| Formula | Symmetry | Theory | Result |
|---|---|---|---|
| Ta3Cr8Ga | P3m1 | r2SCAN | permittivity at 633 nm (ε1) 8.5; permittivity at 633 nm (ε2) 35 |
| ScMgPtGa | F-43m | r2SCAN | unscreened plasma energy of free electrons 6.03 eV; lowest plasmon 13.10 eV; plasmonic quality −ε1/ε2 at 633 nm 0.48; sunlight absorbed by an opaque piece 36 %; daylight through a 10 nm film 45 %; mean interband ε2 from 800 to 2500 nm 37 |